Simulation summary

* CoSi2 (Fm-3m, no. 225), CaF2-type, under pure shear stress on (110) along [001]: r2SCAN d(Si–Si) (most elongated Si–Si bond, shear strain γ = 0%) 2.656 Å, d(Si–Si) (most elongated Si–Si bond, shear strain γ = 1.4%) 2.673 Å, d(Si–Si) (most elongated Si–Si bond, shear strain γ = 3.5%) 2.702 Å, d(Si–Si) (most elongated Si–Si bond, shear strain γ = 7%) 2.759 Å, d(Si–Si) (most elongated Si–Si bond, shear strain γ = 10.5%) 2.825 Å
* tetragonal SrTiO3(001) in a reconstructed, hydroxylated SrO-terminated form with OH shared between two Sr and lattice OH, after Br substitution of 3.3 OH nm⁻², reaction OH(surface) + 1/2 Br2(g) → Br(surface) + 1/2 O2(g) + 1/2 H2(g), cell area 1.21 nm²: RPBE//r²SCAN+rVV10 (remark: not checked against measurements) average reaction energy from zero to this coverage 0.92 eV
* Si3N4 on the polar faces of GaN, N atom (bonded to 3 Si at 1.70 to 1.85 Å; 1.9 Å from the defect's centre; 3.6 Å into the amorphous Si3N4 from the interface at the N face (000-1) of GaN) at a Si dangling bond (backed by three N) (charge -1; 5.2 Å into the amorphous Si3N4 from the interface at the N face (000-1) of GaN) in a stack: HSE06 (remark: one small model of the interface) IAO atomic charge of nitrogen in the electronic ground state -1.12 e
* HfZrO4 (Pc), F on O's site next to Sc on Hf's site, an ordered alloy, in its lowest form at each charge: HSE06 (remark: not checked against measurements) change in defect formation energy at -1.5% volumetric strain under hydrostatic deformation, charge state -2, Fermi level at the VBM 92 meV, change in defect formation energy at +1.5% volumetric strain under hydrostatic deformation, charge state -2, Fermi level at the VBM -114 meV, E_form(ε_biax = +2%) − E_form(ε_biax = 0), (001) plane, q = -2, EF = EV -83 meV, change in defect formation energy at -1% strain under uniaxial stress along [100], charge state -2, Fermi level at the VBM -50 meV, change in defect formation energy at +1% strain under uniaxial stress along [100], charge state -2, Fermi level at the VBM 42 meV
* gaseous FeCl2(CO)2, name: dicarbonyldichloroiron: binary-encounter-Bethe (BEB) theory on Hartree-Fock orbitals with an ωB97M-V threshold (remark: not checked against measurements) electron-impact ionisation rate coefficient for Maxwellian electrons at kT = 2 eV 2.3e-16 m³/s, electron-impact ionisation rate coefficient for Maxwellian electrons at kT = 3 eV 2.1e-15 m³/s, electron-impact ionisation rate coefficient for Maxwellian electrons at kT = 5 eV 1.5e-14 m³/s
* hexagonal La2O3 (P-3m1, no. 164), hafnium-yttrium pair (Hf_La–Y_La), charge 0, spin 1/2, about C1 symmetry, nucleus: O with 1 Y at 2.23 Å and 3 La at 2.34 to 2.59 Å, part of the defect, 4.9 Å from the atom with the most spin: r²SCAN on HSE06 geometries (remark: the sign means little, as η is near 1) electric quadrupole interaction constant eQV_zz/h of O-17 0.92 MHz
* aqueous [Ce(C4H4O6)(OH)(H2O)4]⁺, dodecahedral, singlet, ligand bound by 1 alcohol OH and 2 carboxyl O, protonated at alcohol O and coordinated alcohol O; ligand, in any protonation state: L-tartrate: ωB97M-V/SMD//B3LYP-D4 with 12 explicit outer waters intrinsic atomic orbital charge summed over the explicit outer waters 0.50 e
* clean (111) surface of copper, C atom (bonded to H and 2 C, and to Cu of the surface; one of 2 alike) of intact adsorbed ScCp3, at a coverage of 1.14/nm²: r²SCAN on r²SCAN+rVV10 geometries (remark: partly dissociated, with a bond stretched by over 18%) initial-state Bader charge of C (no core hole) -0.12 e, final-state partial charge on C from Bader analysis, including the charge of the core hole -1.26 e, gain in QTAIM electron population of the adsorbate due to the core hole (exaggerates the charge transfer) 0.70, peak-to-peak variation of the initial-state carbon 1s shift among like atoms 0.07 eV
* amorphous indium gallium zinc oxide with an atomic ratio of In:Ga:Zn = 2:3:1, O atom (bonded to 1 In and 2 Ga; 3.74 Å from the defect) at an O vacancy holding two H (charge 0; as two H on metals; the missing O was bonded to 2 In and 2 Ga; nearest metals Ga at 2.2 Å, In at 2.3 Å, In at 2.4 Å, Ga at 2.5 Å and In at 3.4 Å): r2SCAN (remark: such values missed their lab check; a learned potential made the glass) ¹⁷O quadrupole coupling constant (C_Q) 5.69 MHz, quadrupole asymmetry parameter η 0.63
* bulk solid phase of AlF3 (R-3c), etch reaction AlF3(s) + Htfac(g) → AlF2(tfac)(g) + HF(g) (tfac = trifluoroacetylacetonate): rev-vdW-DF2//r²SCAN+rVV10 (remark: only r2SCAN+rVV10 has a lab check's verdict) ΔE_overall per atom removed 1.95 eV
* regular As-As bond near the Al2O3/As-terminated GaAs(001) interface, 1.0 Å into the GaAs from interface 1, the upper As-terminated (001) face of GaAs against Al2O3, total charge 0, reaction: among the atoms of As-As + HF, a step that breaks As-H and forms As-H: HSE06 + transition-state theory with a kT/h prefactor (remark: one path at one site in one model; a more direct path may be much lower; not checked against measurements) lg(kf/s⁻¹), ZPE-corrected, at 125 °C -8.1, lg(kf/s⁻¹), ZPE-corrected, at 400 °C 0.7, base-10 logarithm of the reverse rate constant (s⁻¹) including zero-point energy at 125 °C -1.4, base-10 logarithm of the reverse rate constant (s⁻¹) including zero-point energy at 400 °C 4.7
* gas-phase dissociative electron attachment e⁻ + RhCp(C2H4) → Rh(C2H4) + Cp⁻: CCSD(T)//ωB97X-D3(BJ) (remark: not checked against measurements; some of this molecule's thresholds have a large triples correction) thermochemical onset at 0 K 1.72 eV
* amorphous indium gallium zinc oxide with an atomic ratio of In:Ga:Zn = 3:2:1, Ga atom (bonded to 4 O; 3.15 Å from the defect) at an O vacancy with two H 2.1 and 4.1 Å away (charge +2; as one H on metal and a hydroxyl; the missing O was bonded to 1 In and 2 Ga; the metals nearest to the vacant site are Ga at 2.4 Å, In at 2.5 Å, Ga at 2.6 Å, In at 3.2 Å and In at 3.3 Å): HSE06 on r²SCAN geometries (remark: such values missed their lab check; a learned potential made the glass) ⁷¹Ga QCC (C_Q) 27.2 MHz
* AlN in the sodium chloride structure with Ti occupying 8.33% of the cation positions and C occupying 8.33% of the anion positions, no applied stress, one SQS realization with cell contents Al44Ti4C4N44: LDA (remark: not checked against measurements) a lattice parameter 4.046 Å
* Ga substituted at the Zr position in non-crystalline Ru50Zr50, average over sites: r2SCAN (remark: a learned potential made the glass) QTAIM charge of Ga -0.02 e, volume of the Bader basin of Ga 15.8 Å^3, magnetic moment per Ga atom 0 Bohr magnetons, nearest-neighbor distance of Ga 2.63 Å
* SiO2(101) (α-cristobalite, 4.9 single silanols/nm²), band of the antisymmetric deformation of CH3 bonded to Si (6 modes per cell) at the reacting site before the step O-SiMe3* + AlCl3 → O-AlCl2* + SiMe3Cl (earlier: SiMe3(NMe2) binds at O-H and loses NMe2 as HNMe2), simulation cell of 1.6 nm²: r²SCAN+rVV10 (remark: such values missed their lab check in r2SCAN+rVV10) minimum harmonic wavenumber among the band's modes 1434 cm^-1, max. harmonic freq. in the band 1465 cm^-1, harmonic vibrational frequency for an electric field normal to the surface 1460 cm^-1, harmonic vibrational wavenumber for polarisation in the surface plane 1449 cm^-1